At the PBEsol level, Ca₃NSi (Pm3̄m, cubic) shows an electron mean free path λ (300 K) of 3.723 nm.
According to PBEsol, Co₆TiW (P6̄m2, hexagonal) has a min. optical phonon freq. at Γ (imag. as negative) of 132.3 cm⁻¹, a phonon resistivity ρph perpendicular to c at T = 300 K of 14.61 μΩ-cm, a phonon-limited electrical resistivity ρc at 300 K of 10.81 μΩ-cm, a total EPC strength λ of 0.203 and an electron mean free path λ (300 K) of 8.126 nm.